Calculated properties

r²SCAN+rVV10 predicts that one Kr atom in a-Al₂SiO₅ (at one cell's bottleneck, in a ring of 5 Al, 1 Si and 6 O atoms, centred 1.09 Å from the nearest atom of the undisturbed glass, closest contact Kr to Al 2.42 Å, at the transition state) (remark: a learned potential made the glass; bonds of the glass change) has a Bader effective charge of krypton of -0.02 e, a Δr_max of the host atoms of 2.01 Å and a deformation energy of the glass of 4.23 eV.
r²SCAN+rVV10 predicts that one Kr atom in a-Al₃O₃N (site of lowest insertion energy in one supercell, nearest atom of the unperturbed glass 1.05 Å from its center, tightest contact Kr–Al 2.58 Å, thermal motion neglected) (remark: a learned potential made the glass; bonds of the glass change) has a Bader effective charge of krypton of -0.04 e, a Δr_max of the host atoms of 2.09 Å, a deformation energy of the glass of 1.26 eV and a strain energy remaining after removal of the gas of 1.06 eV.
r²SCAN+rVV10 predicts that one Kr atom in a-ZrSiO₄ (at one cell's bottleneck, in a ring of 1 Zr, 6 Si and 7 O atoms, centred 1.67 Å from the nearest atom of the undisturbed glass, closest contact Kr to O 2.67 Å, at the transition state) (remark: a learned potential made the glass) has a Bader effective charge of krypton of 0.02 e, a Δr_max of the host atoms of 1.03 Å and a deformation energy of the glass of 1.22 eV.